Calculated properties

Crystal, Space group, Case, Functional, Remark, Result
a-InZnO (In:Zn = 1:1), -, "In atom (bonded to 5 O; to 6 O without the defect; 2.46 Å from the defect) at an O vacancy (charge +2; the missing O was bonded to 4 In; nearest metals In at 2.3 Å, In at 2.3 Å, In at 2.3 Å, In at 2.5 Å and In at 3.3 Å)", HSE06 on r2SCAN geometries, "such values missed their lab check, which had only other elements; a learned potential made the glass; the structure isn't a minimum in HSE06; includes a lasting rearrangement of the glass", ¹¹⁵In C_Q -226 MHz
wurtzite AlN with Mg on 12.5% of the cation sites and Mo on 4.17% of the cation sites, -, "stress-free, one quasi-random Al40Mg6Mo2N48 cell", r2SCAN, -, stiffened longitudinal acoustic velocity along c 9.88 km/s
the reaction CH2NCH2* → CH2N* + CH2* on Hf/N-terminated HfN(100), -, -, rev-vdW-DF2, the program warned about an electronic state, "N–C distance in the transition state, breaking bond 2.11 Å; abs(ν_imag) at the TS, rigid slab 326 1/cm; q_Bader(ads) at the TS -1.59 e; zero-point energy correction to the forward activation energy -0.13 eV"
tetragonal (P42/nmc) Hf0.25Zr0.75O2 doped with 3.12 at.% Ce (cation basis), -, "relaxed lattice parameters and positions (zero stress), one Zr24Hf7CeO64 SQS, no configurational averaging", r2SCAN+rVV10, -, "average dynamical charge of Ce, Born (transverse) 5.37 e; average dynamical charge of Zr, Born (transverse) 5.45 e; average dynamical charge of Hf, Born (transverse) 5.36 e; average dynamical charge of O, Born (transverse) -2.71 e"
dissociation of adsorbed CH3C(CH2)CH3 into adsorbed CH3C(CH2)CH2 and H on Ru(0001), -, -, optB88-vdW//rev-vdW-DF2, not checked against measurements, ΔE_rxn (species adsorbed separately) -0.34 eV
a-InGaZnO (In:Ga:Zn = 1:1:4), -, "O atom (bonded to 1 In, 1 Ga and 2 Zn; 3.00 Å from the defect) at an O vacancy holding one H (charge +1; as H on metal; the missing O was bonded to 1 In and 3 Zn; nearest metals Zn at 1.7 Å, Zn at 1.9 Å, In at 2.2 Å, Zn at 2.5 Å and Ga at 3.6 Å)", HSE06 on r2SCAN geometries, such values missed their lab check; a learned potential made the glass, ¹⁷O NMR quadrupolar coupling parameter C_Q 2.90 MHz
a-InGaZnO (In:Ga:Zn = 1:3:2), -, "O atom (neighbours Ga at 1.89 Å (which has 3 O), Zn at 1.98 Å (4 O), Zn at 2.06 Å (5 O), Zn at 2.08 Å (5 O); 2.72 Å from the defect) at an O vacancy (charge 0; the missing O was bonded to 3 Ga; nearest metals Ga at 1.4 Å, Ga at 1.6 Å, Ga at 3.3 Å, Zn at 3.3 Å and Zn at 3.3 Å)", r2SCAN, not checked against measurements; a learned potential made the glass; with the core hole its sign may differ, initial-state O 1s core-level binding energy shift relative to the O average in the defect-free film -0.23 eV; defect-induced initial-state shift in the O 1s binding energy of the same atom 0.41 eV
boron nitride, No. 216, "diffusion of interstitial C, path: the lowest for long-range travel, charge 0", HSE06, a rival form or path lies close; not checked against measurements, "activation volume for migration (positive when the barrier increases with pressure) -0.2 Å^3; dE_m/dε for in-plane biaxial strain, (001) plane (ε > 0 in tension, min. over orientations) -105 meV/%; highest slope of migration energy vs. tensile biaxial strain in the (001) plane among hop orientations 185 meV/%; lowest (signed) strain coefficient of the migration energy among orientations, under uniaxial tension along [110] -171 meV/%; max. dE_m/dε over orientations (uniaxial stress ∥ [110], tensile ε > 0) 117 meV/%"
amorphous InGaZnO4, -, "In atom (neighbours O at 2.03, 2.13, 2.17 and 2.22 Å; H at 1.78 Å; nearest metal Zn at 3.02 Å; 1.78 Å from the defect) at an O vacancy holding two H (charge +2; as one H on metal and a hydroxyl; the missing O was bonded to 3 In; nearest metals In at 2.0 Å, In at 2.1 Å, In at 2.3 Å, Zn at 3.1 Å and In at 3.2 Å)", LAK ΔSCF on r2SCAN geometries, "not checked against measurements; a learned potential made the glass; without the cell's charged background, about 0.2 eV higher per unit of positive charge", In 3d BE shift vs. mean In BE of the defect-free film 0.00 eV
gaseous Te(NMe2)2, -, -, PBE0-D3(BJ), -, "molecular dipole 1.40 D; HOMO level -5.94 eV; calculated ΔE_HOMO-LUMO 5.58 eV; zero-point energy (ZPE) 429.7 kJ/mol; standard molar entropy at 298 K 414 J/(mol K); strongest infrared absorption peak, harmonic wavenumber 3033 1/cm"
diamond cubic silicon, -, "pair made of the C interstitial and Al on a lattice site (C_i–Al_Si), charge 0, spin 1/2, about C2v symmetry, nucleus: Si with 4 Si at 2.33 to 2.36 Å, 3.24 Å from the atom with the most spin, mean of 4 alike", r2SCAN on HSE06 geometries, -, atomic spin population (Voronoi partitioning) 0.035 electrons
bixbyite indium oxide, No. 206, "substitutional Al impurity at the In site (Al_In), indium site having 6 oxygen neighbours, mean distance 2.18 Å, excess of spin-up over spin-down worth 1 μB at charge +1 and 0 μB at charge 0, charge +1 relaxed to a metastable form", HSE06, such values missed their lab check, "effective phonon energy at charge +1, +1/0 configuration coordinate 27 meV; E(q = 0, R_eq of q = +1) − E(q = 0, R_eq of q = 0) 1.15 eV; S (q = 0, from the q = +1 geometry) 30; effective phonon energy at charge 0, +1/0 configuration coordinate 34 meV; emission bandwidth at 0 K for electron capture by a center of charge +1 0.53 eV"